With GGA-PBEsol, we obtain for TiSnGe2O8 (space group Immm, No. 71) a calculated band gap of 1.7 eV.

Calculations on Cs3VO2S2 (space group Imm2, No. 44) with r²SCAN (remark: doubtful: it relaxed to a cell whose proportions differ from the given one's by over 8%) yield a calculated band gap of 2.7 eV.